Computed values

TiCrSi3C5 [P3m1, no. 156] by PBEsol+SOC -> calculated band gap 0.00 eV
Sr4P2ClBr [P2/m, no. 10] by DFT (PBEsol) -> shear modulus (Hill average) 20.49 GPa, Young's modulus (Hill average) 51.03 GPa, Poisson's ratio (Hill average) 0.245, longitudinal speed of sound in a polycrystal 4.067 km/s, transverse speed of sound in a polycrystal 2.363 km/s
InAl5 [Pmmm], on the lattice of AgAl5 by HSE06 hybrid DFT -> calculated band gap 0.00 eV
Mn3BiI3 [Pm, no. 6] by HSE06 hybrid DFT (remark: not the ground state; doubtful: it relaxed to a cell whose proportions differ from the given one's by over 8%) -> calculated band gap 0.72 eV
BaHfS3 [Cmmm, no. 65] by DFT (PBEsol) (remark: without LO-TO splitting) -> highest zone-center phonon frequency 392 cm-1
V2ZrS5Te [P3m1, no. 156], on the lattice of V2MoS5Te by DFT-LDA -> net magnetic moment 0.13 μB/atom
FrRbAg2Te2 [P-3m1, no. 164], at 1.5 GPa by DFT (PBEsol) -> volume 33.3 Å³/atom
Ba3La4O9 [R32, no. 155] by r²SCAN+D3(BJ) -> volume 19.6 Å³/atom